DFT results

compound & space group & method & cell volume per atom [Å³ per atom] \\
\hline
AlCr & Fd-3m & r²SCAN & 13.8 \\
Fe2AuCl6 & C2 & r2SCAN+U+rVV10 & 25.9 \\